Calculated properties

1T-PdSe₂, pressurized to 1 GPa by r2SCAN+D3(BJ) → volumetric strain -1.590 %
NaBZrO₄ (I-4) by DFT (PBEsol) (remark: without LO-TO splitting) → highest Γ-point phonon frequency 920 cm-1